DFT results

Y4MnSe7 (space group Cm)
functional: r2SCAN+rVV10 and HSE06
frequency of the most intense IR-active phonon: 166 cm^-1
I_IR of the strongest band: 689 km/mol
combined IR intensity of all vibrational modes: 4340 km/mol
highest LO frequency of the IR-active modes: 253 cm^-1

garnet-type Mn3Fe2Ge3O12
functional: r2SCAN+U and HSE06
frequency of the most intense IR-active phonon: 699 cm^-1
I_IR of the strongest band: 3075 km/mol
combined IR intensity of all vibrational modes: 15101 km/mol
highest LO frequency of the IR-active modes: 808 cm^-1

weberite (Na2MgAlF7)
functional: r2SCAN
frequency of the most intense IR-active phonon: 631 cm^-1
I_IR of the strongest band: 376 km/mol
combined IR intensity of all vibrational modes: 2688 km/mol
highest LO frequency of the IR-active modes: 727 cm^-1

K2PtF6 (space group P-3m1)
functional: r2SCAN
frequency of the most intense IR-active phonon: 565 cm^-1
I_IR of the strongest band: 679 km/mol
combined IR intensity of all vibrational modes: 1327 km/mol
highest LO frequency of the IR-active modes: 614 cm^-1

Na2CrF4 (space group P21/c)
functional: r2SCAN+U and HSE06
frequency of the most intense IR-active phonon: 448 cm^-1
I_IR of the strongest band: 282 km/mol
combined IR intensity of all vibrational modes: 1224 km/mol
highest LO frequency of the IR-active modes: 554 cm^-1

GaRuSbO6 (space group P42nm)
functional: r2SCAN and HSE06
frequency of the most intense IR-active phonon: 482 cm^-1
I_IR of the strongest band: 2697 km/mol
combined IR intensity of all vibrational modes: 8926 km/mol
highest LO frequency of the IR-active modes: 783 cm^-1

GeO (space group P2_12_12_1)
functional: r2SCAN
frequency of the most intense IR-active phonon: 443 cm^-1
I_IR of the strongest band: 645 km/mol
combined IR intensity of all vibrational modes: 2053 km/mol
highest LO frequency of the IR-active modes: 662 cm^-1

Cr5(PO4)4 (space group P-1)
functional: r2SCAN+U and HSE06
frequency of the most intense IR-active phonon: 927 cm^-1
I_IR of the strongest band: 2733 km/mol
combined IR intensity of all vibrational modes: 19627 km/mol
highest LO frequency of the IR-active modes: 1251 cm^-1

Ca2ZnF6 (space group P2_1/c)
functional: r2SCAN
frequency of the most intense IR-active phonon: 346 cm^-1
I_IR of the strongest band: 438 km/mol
combined IR intensity of all vibrational modes: 2240 km/mol
highest LO frequency of the IR-active modes: 502 cm^-1

Cs(NH3)NH2 (space group Pnma)
functional: r2SCAN
frequency of the most intense IR-active phonon: 3157 cm^-1
I_IR of the strongest band: 1368 km/mol
combined IR intensity of all vibrational modes: 3128 km/mol
highest LO frequency of the IR-active modes: 3510 cm^-1

LaBiCu2O2S2 (space group P4mm)
functional: r2SCAN
frequency of the most intense IR-active phonon: 287 cm^-1
I_IR of the strongest band: 2434 km/mol
combined IR intensity of all vibrational modes: 6386 km/mol
highest LO frequency of the IR-active modes: 532 cm^-1

Ba3SeF3 (space group R-3)
functional: r2SCAN+rVV10 and r2SCAN
frequency of the most intense IR-active phonon: 166 cm^-1
I_IR of the strongest band: 856 km/mol
combined IR intensity of all vibrational modes: 1963 km/mol
highest LO frequency of the IR-active modes: 300 cm^-1

RbLi(NH2)2 (space group Pnma)
functional: r2SCAN+rVV10 and r2SCAN
frequency of the most intense IR-active phonon: 308 cm^-1
I_IR of the strongest band: 411 km/mol
combined IR intensity of all vibrational modes: 1826 km/mol
highest LO frequency of the IR-active modes: 3446 cm^-1

Mg2OS (space group Pmmn)
functional: r2SCAN
frequency of the most intense IR-active phonon: 514 cm^-1
I_IR of the strongest band: 437 km/mol
combined IR intensity of all vibrational modes: 2544 km/mol
highest LO frequency of the IR-active modes: 661 cm^-1

MnPO4 (space group C2/c)
functional: r2SCAN+U and HSE06
frequency of the most intense IR-active phonon: 923 cm^-1
I_IR of the strongest band: 1694 km/mol
combined IR intensity of all vibrational modes: 6167 km/mol
highest LO frequency of the IR-active modes: 1192 cm^-1

Au3NbTe4 (space group P-43m)
functional: r2SCAN+rVV10 and r2SCAN
frequency of the most intense IR-active phonon: 225 cm^-1
I_IR of the strongest band: 48.6 km/mol
combined IR intensity of all vibrational modes: 129 km/mol
highest LO frequency of the IR-active modes: 226 cm^-1

Bi2FeAlO6 (space group R3)
functional: r2SCAN+U and HSE06
frequency of the most intense IR-active phonon: 136 cm^-1
I_IR of the strongest band: 2131 km/mol
combined IR intensity of all vibrational modes: 11325 km/mol
highest LO frequency of the IR-active modes: 707 cm^-1

Ag2In2SiS6 (space group Cc)
functional: r2SCAN
frequency of the most intense IR-active phonon: 524 cm^-1
I_IR of the strongest band: 524 km/mol
combined IR intensity of all vibrational modes: 3265 km/mol
highest LO frequency of the IR-active modes: 562 cm^-1

Cr3B7O13Cl (space group F-43c)
functional: r2SCAN+U and HSE06
frequency of the most intense IR-active phonon: 971 cm^-1
I_IR of the strongest band: 10047 km/mol
combined IR intensity of all vibrational modes: 21332 km/mol
highest LO frequency of the IR-active modes: 1261 cm^-1

CaAl2Sb2O7 (space group R32)
functional: r2SCAN
frequency of the most intense IR-active phonon: 713 cm^-1
I_IR of the strongest band: 2729 km/mol
combined IR intensity of all vibrational modes: 7656 km/mol
highest LO frequency of the IR-active modes: 992 cm^-1

CaBiCuSe3 (space group P21/m)
functional: r2SCAN+rVV10 and r2SCAN
frequency of the most intense IR-active phonon: 153 cm^-1
I_IR of the strongest band: 450 km/mol
combined IR intensity of all vibrational modes: 2202 km/mol
highest LO frequency of the IR-active modes: 214 cm^-1

Mg5TeSe4 (space group P3m1)
functional: r2SCAN+rVV10 and r2SCAN
frequency of the most intense IR-active phonon: 268 cm^-1
I_IR of the strongest band: 1598 km/mol
combined IR intensity of all vibrational modes: 2824 km/mol
highest LO frequency of the IR-active modes: 337 cm^-1

Sr3AsN (space group Pnma)
functional: r2SCAN+rVV10 and r2SCAN
frequency of the most intense IR-active phonon: 265 cm^-1
I_IR of the strongest band: 1071 km/mol
combined IR intensity of all vibrational modes: 4077 km/mol
highest LO frequency of the IR-active modes: 432 cm^-1

BPSe4 (space group I-4)
functional: r2SCAN
frequency of the most intense IR-active phonon: 399 cm^-1
I_IR of the strongest band: 695 km/mol
combined IR intensity of all vibrational modes: 1787 km/mol
highest LO frequency of the IR-active modes: 609 cm^-1

Li3VO4 (space group Pnma)
functional: r2SCAN
frequency of the most intense IR-active phonon: 804 cm^-1
I_IR of the strongest band: 895 km/mol
combined IR intensity of all vibrational modes: 4754 km/mol
highest LO frequency of the IR-active modes: 954 cm^-1

KB3H8 (space group Cmcm)
functional: r2SCAN
frequency of the most intense IR-active phonon: 2523 cm^-1
I_IR of the strongest band: 532 km/mol
combined IR intensity of all vibrational modes: 2495 km/mol
highest LO frequency of the IR-active modes: 2571 cm^-1

galena (PbS) (space group Fm-3m)
functional: r2SCAN+rVV10 and r2SCAN
frequency of the most intense IR-active phonon: 61 cm^-1
I_IR of the strongest band: 2102 km/mol
combined IR intensity of all vibrational modes: 2102 km/mol
highest LO frequency of the IR-active modes: 225 cm^-1
observed: zone-centre LO phonon = 223 cm⁻¹ (cubic)

AlPO4 (space group I-4)
functional: r2SCAN
frequency of the most intense IR-active phonon: 1113 cm^-1
I_IR of the strongest band: 2071 km/mol
combined IR intensity of all vibrational modes: 4434 km/mol
highest LO frequency of the IR-active modes: 1240 cm^-1

Ba5Ta2O9(O2) (space group C2/c)
functional: r2SCAN
frequency of the most intense IR-active phonon: 277 cm^-1
I_IR of the strongest band: 2386 km/mol
combined IR intensity of all vibrational modes: 14094 km/mol
highest LO frequency of the IR-active modes: 810 cm^-1

Sr6TeSe5 (space group C2/m)
functional: r2SCAN+rVV10 and r2SCAN
frequency of the most intense IR-active phonon: 131 cm^-1
I_IR of the strongest band: 502 km/mol
combined IR intensity of all vibrational modes: 2267 km/mol
highest LO frequency of the IR-active modes: 201 cm^-1

johannsenite (CaMnSi2O6)
functional: PBEsol+U
frequency of the most intense IR-active phonon: 827 cm^-1
I_IR of the strongest band: 1110 km/mol
combined IR intensity of all vibrational modes: 7178 km/mol
highest LO frequency of the IR-active modes: 1099 cm^-1

Rb2SiF6 (space group Fm-3m)
functional: r2SCAN
frequency of the most intense IR-active phonon: 726 cm^-1
I_IR of the strongest band: 1542 km/mol
combined IR intensity of all vibrational modes: 2022 km/mol
highest LO frequency of the IR-active modes: 791 cm^-1